With r2SCAN with independent particles and G0W0's gap, we obtain for Sn₂Zn₂SbP₃ (C2) a polarization-dependent absorption edge shift of 0.17 eV, an IPA optical dielectric constant of 11.53, a theoretical maximum solar cell efficiency for a film 30 nm thick of 10.2 % and a linear absorption coefficient at a wavelength of 589 nm of 10.37 per μm. Calculations on VFeO₄-II (gap: HSE06, wavelength: 193, thickness: 500) with r2SCAN+U with independent particles and HSE06's gap yield a polarization-dependent absorption edge shift of 0.04 eV, a linear absorption coefficient at a wavelength of 193 nm of 89.70 per μm, a theoretical maximum solar cell efficiency for a film 500 nm thick of 1.0 %, an IPA optical dielectric constant of 4.93 and an Abbe coefficient of 14.7.